DFT results

We ran ωB97M-V//ωB97X-D3(BJ) on the gas-phase dissociative ionization e⁻ + HfEt(NMe2)3 → Hf(NMe2)3⁺ + C2H5 + 2 e⁻ (remark: not checked against measurements) and found that its thermochemical threshold at 0 K is 8.52 eV.